Computed values

compound	space group	system	method	remark	result
thiospinel Co3S4	-	uniaxial strain ε = -0.8% along [001]	RPBE	-	electronic density of states near the Fermi level (within about 0.4 eV) 0.728 states/eV per atom; strain-induced change in total energy 0.344 meV per atom; σ_uniaxial (tensile > 0) -0.925 GPa
simple cubic Si	-	input structure in space group R-3m	LAK	-	electronic density of states near the Fermi level (within about 0.4 eV) 0.418 states/eV per atom
MnFe3Ni12	No. 123	-	DFT-PBE	-	electronic density of states near the Fermi level (within about 0.4 eV) 0.833 states/eV per atom; near-EF spin polarization -41.54 %; largest single-site spin moment (m_max) 3.253 Bohr magnetons
Ti5SnN6	No. 12	-	DFT-PBE	-	electronic density of states near the Fermi level (within about 0.4 eV) 0.446 states/eV per atom
C1b MnPtSb	-	-	DFT-PBEsol	doubtful	electronic density of states near the Fermi level (within about 0.4 eV) 0.271 states/eV per atom
ordered W0.5Mo0.5N	No. 164	-	rev-vdW-DF2	-	electronic density of states near the Fermi level (within about 0.4 eV) 0.381 states/eV per atom; total energy minus that of the P3m1 configuration in which 12% of pairs are unlike 0.463 meV per atom
Ti2MoAlC2	No. 186	at a pressure of 7.5 GPa	DFT (r2SCAN)	-	electronic density of states near the Fermi level (within about 0.4 eV) 0.325 states/eV per atom
ordered Zr0.5Ti0.5SnTe4	No. 10	biaxially strained by +0.8% in the (100) plane	PBE+D3(BJ)	-	electronic density of states near the Fermi level (within about 0.4 eV) 0.555 states/eV per atom; strain-induced change in total energy 0.521 meV per atom; average in-plane stress (σxx + σyy)/2 (tensile > 0) 0.461 GPa
ordered PtTe0.5Se1.5	No. 10	biaxially strained by +1% in the (001) plane	DFT (LDA)	doubtful	electronic density of states near the Fermi level (within about 0.4 eV) 0.292 states/eV per atom
NbWMo2S8	Cm	at 6 GPa	DFT (LDA)	doubtful	electronic density of states near the Fermi level (within about 0.4 eV) 0.232 states/eV per atom
Fe13Ni3	No. 123	-	DFT-PBE	-	electronic density of states near the Fermi level (within about 0.4 eV) 0.992 states/eV per atom; near-EF spin polarization -37.68 %; largest single-site spin moment (m_max) 2.627 Bohr magnetons
Pt12ZnAl3	No. 123	-	DFT-PBE	-	electronic density of states near the Fermi level (within about 0.4 eV) 0.667 states/eV per atom
ordered Hf0.25Zr0.25Ti0.5Si2	No. 8	at a pressure of 6 GPa	DFT-PBE	-	electronic density of states near the Fermi level (within about 0.4 eV) 0.265 states/eV per atom
Sr2NbRuO6	No. 87	-	RPBE	doubtful	electronic density of states near the Fermi level (within about 0.4 eV) 0.289 states/eV per atom; near-EF spin polarization -64.05 %
ordered WSe0.25Te1.75	No. 6	biaxially strained by -1.5% in the (001) plane	PBE+D3(BJ)	doubtful: the average over energy may be far from the value at the Fermi level itself, and can even change the other way	electronic density of states near the Fermi level (within about 0.4 eV) 0.273 states/eV per atom
HfTa3O8	No. 47	-4.5% [010] uniaxial strain, lateral dimensions fixed	DFT-PBEsol	-	electronic density of states near the Fermi level (within about 0.4 eV) 0.381 states/eV per atom; strain-induced change in total energy 43.34 meV per atom; σ_uniaxial (tensile > 0) -27.30 GPa
Nb3AsP2	Cm	Cm order with 42% unlike pairs	revTPSS	-	electronic density of states near the Fermi level (within about 0.4 eV) 0.276 states/eV per atom
Nb2MoN3	P-6m2	-	DFT-PBE	-	electronic density of states near the Fermi level (within about 0.4 eV) 0.374 states/eV per atom
Au5CuSn6	No. 164	biaxially strained by -0.8% in the (0001) plane	DFT-PBEsol	-	electronic density of states near the Fermi level (within about 0.4 eV) 0.331 states/eV per atom; strain-induced change in total energy 1.454 meV per atom; average in-plane stress (σxx + σyy)/2 (tensile > 0) -1.332 GPa
ordered TiSi0.5Ge0.5	No. 11	-	DFT-PBEsol	-	electronic density of states near the Fermi level (within about 0.4 eV) 0.451 states/eV per atom
CoAg	P-6m2	spins alternating (10-11) planes	revPBE	-	electronic density of states near the Fermi level (within about 0.4 eV) 1.418 states/eV per atom; largest single-site spin moment (m_max) 1.591 Bohr magnetons
AuAg2Cu2In7	No. 3	-	r²SCAN+D3(BJ)	-	electronic density of states near the Fermi level (within about 0.4 eV) 0.349 states/eV per atom
ordered TiS1.5Se0.5	No. 164	-	PBE+D3(BJ)	-	electronic density of states near the Fermi level (within about 0.4 eV) 0.260 states/eV per atom
Ta2Mo2S5Te3	Cm	-	DFT (LDA)	doubtful	electronic density of states near the Fermi level (within about 0.4 eV) 0.456 states/eV per atom
ordered Cu2Sb0.75As0.25	No. 99	-	DFT-PBEsol	-	electronic density of states near the Fermi level (within about 0.4 eV) 0.302 states/eV per atom
Ti7CN6	No. 166	-	WC	-	electronic density of states near the Fermi level (within about 0.4 eV) 0.386 states/eV per atom
Sc3NiSi3	C2/m	-	BLYP	-	electronic density of states near the Fermi level (within about 0.4 eV) 0.613 states/eV per atom
WCoSi	No. 38	+1.6% [010] uniaxial strain, lateral dimensions fixed	DFT-PBE	-	electronic density of states near the Fermi level (within about 0.4 eV) 0.616 states/eV per atom; strain-induced change in total energy 4.031 meV per atom; σ_uniaxial (tensile > 0) 6.532 GPa
Ti3SiS8	No. 12	-	GFN1-xTB (tight binding)	-	electronic density of states near the Fermi level (within about 0.4 eV) 0.475 states/eV per atom; shear modulus (VRH average) 59.15 GPa; polycrystalline Young's modulus (Hill) 137.3 GPa
TaNb4CrN6	No. 156	uniaxial strain ε = -0.8% along [11-20]	DFT-PBEsol	-	electronic density of states near the Fermi level (within about 0.4 eV) 0.301 states/eV per atom; strain-induced change in total energy 1.172 meV per atom; σ_uniaxial (tensile > 0) -4.445 GPa
HfWTi2O8	No. 6	-	DFT-PBE	doubtful	electronic density of states near the Fermi level (within about 0.4 eV) 0.418 states/eV per atom
Ta5WC2N4	No. 8	-	DFT-PBEsol	-	electronic density of states near the Fermi level (within about 0.4 eV) 0.148 states/eV per atom